Calculated properties

PBEsol run on MgPt2Ga (#69) finished: bulk modulus = 173 GPa